First-principles data

Q: What does r²SCAN+rVV10 give for a stack of two MoSSe monolayers with opposing dipoles (S-Mo-Se/Se-Mo-S) in the AbA BcB arrangement (stacking listed bottom to top, anions in uppercase) (remark: not checked against measurements)?
A: The electron transfer from the lower layer to the upper is 1.06 ×10¹² cm⁻².

Task: estimate the r²SCAN+rVV10 result for 3R-stacked bilayer MoSe2 (AbA BcB) (with -4% biaxial strain applied, stacking notation starts at the bottom, capitals mark anions) (remark: not checked against measurements).
Answer: electron transfer from the lower layer to the upper 0.99 ×10¹² cm⁻²

Q: What does r²SCAN+rVV10 give for 3R-stacked bilayer WSe2 (AbA BcB) (with -4% biaxial strain applied, stacking notation starts at the bottom, capitals mark anions) (remark: not checked against measurements)?
A: The electron transfer from the lower layer to the upper is 0.95 ×10¹² cm⁻².